1. PtMgAs in F4̄3m: PBEsol phonon-limited resistivity at 300 K 25.4 μΩ cm
2. MoZrHfN₃ in P6̄m2: PBEsol (remark: doubtful) phonon-limited resistivity at 300 K 145.3 μΩ cm
3. Hf₄CB₃ in P4/mmm: r²SCAN phonon-limited resistivity at 300 K 10.1 μΩ cm
4. W2Rh3Zn in P4/mmm: r²SCAN phonon-limited resistivity at 300 K 10.8 μΩ cm